First-principles data

According to r²SCAN+rVV10, Ca at infinite dilution in molybdenum ditelluride in #11 (remark: it replaces Mo) has an enthalpy of solution at saturation of 2.72 eV and a volume difference relative to the pure host of 13.2 Å³ per solute atom.
According to r2SCAN, As at infinite dilution in SnGe₇ in #215 (remark: it replaces Sn) has an enthalpy of solution at saturation of 0.42 eV and a volume difference relative to the pure host of -3.4 Å³ per solute atom.
According to r2SCAN, Sn at infinite dilution in L12 titanium trialuminide in #221 (remark: it replaces Al) has an enthalpy of solution at saturation of 1.12 eV and a volume difference relative to the pure host of 7.9 Å³ per solute atom.
At the r2SCAN level, dilute N_{C} in Mo₂Ga₂C in #194 shows an enthalpy of solution at saturation of 1.20 eV and a volume difference relative to the pure host of -3.4 Å³ per solute atom.